* AlN(0001), with NH2 on three in four of the top Al atoms and NH3 on the rest, after adsorbing 1.0 HCl per nm², 1.00 nm² cell: RPBE//r2SCAN+rVV10 (remark: a rebuilt layer, which a real surface needn't reach; the polar slab has an unscreened field) ΔE_vac vs. the unmodified surface (referenced to the potential deep in the slab) 0.73 eV
* pristine hexagonal-phase La2O3(0001) slab after HBr adsorption at 11.6 per nm², 1.20 nm² cell: HSE06//r2SCAN+rVV10 (remark: a rebuilt layer, which a real surface needn't reach) ΔE_vac vs. the unmodified surface (referenced to the potential deep in the slab) 2.08 eV
* tetragonal SrTiO3(001) with TiO2 termination, initially bare, after uptake of 7.4 HCl/nm², 1.21 nm² cell: RPBE//r2SCAN+rVV10 (remark: a rebuilt layer, which a real surface needn't reach) ΔE_vac vs. the unmodified surface (referenced to the potential deep in the slab) 0.99 eV
* a rearranged form of bare β-Si3N4(0001), after adsorbing 4.0 Cl per nm², 1.50 nm² cell: HSE06//r2SCAN+rVV10 (remark: a rebuilt layer, which a real surface needn't reach) ΔE_vac vs. the unmodified surface (referenced to the potential deep in the slab) 0.15 eV
* H-terminated 4H-SiC(000-1) (one H per top C atom) after adsorption of 12.2 H per nm², 0.98 nm² cell: rev-vdW-DF2//r2SCAN+rVV10 (remark: a rebuilt layer, which a real surface needn't reach; on the hexagonally stacked one of this polytype's two terraces; r2SCAN+rVV10 missed its lab check on level shifts) ΔE_vac vs. the unmodified surface (referenced to the potential deep in the slab) 0.66 eV